According to r²SCAN+rVV10, perovskite KTaO3 ((110) film at 0% biaxial strain, space group Pm-3m) (remark: not checked against measurements) has a mean bond length of K of 2.816 Å, a shortest bond of K of 2.816 Å, an effective coordination number of K of 12.0, a largest displacement of K from its ideal site of 0.00 Å, a mean bond length of Ta of 1.991 Å and a shortest bond of Ta of 1.991 Å.